Computed values

formula; functional; remark; reaction energy (electronic) [eV]; free energy of reaction, ΔGr, at 200 °C and a partial pressure of 1 bar for each gas [eV]; free energy of reaction, ΔGr, at 300 °C and a partial pressure of 1 bar for each gas [eV]; free energy of reaction, ΔGr, at 400 °C and a partial pressure of 1 bar for each gas [eV]
reaction 1/2 [ScI3]2(g) + 4 SiHCl3(g) → ScSi(s) + 3 SiCl3I(g) + 1/2 H2(g) + 3 HCl(g); optB88-vdW//rev-vdW-DF2; this method missed its lab check, putting depositions too far uphill; 4.05; 2.88; 2.66; 2.44